[rev-vdW-DF2] amorphous InGaZnO4 with a surface OH density of 6.9 nm⁻², band of the antisymmetric Si-O stretch of O bonded to Ga and Si (mixed with the Ga-O stretch of O bonded to Ga and Si; one mode per cell) at the reacting site after the step O-H* + O-SiH3* → (O)2SiH2* + H2 (earlier: SiH3(NiPr2) binds at O-H and loses NiPr2 as HNiPr2), cell area 1.2 nm² (remark: not checked against measurements; one small patch, and a learned potential made the glass; the product may have lower forms): infrared intensity I_⊥ (per cell, field perpendicular to the surface plane) = 0.0 km/mol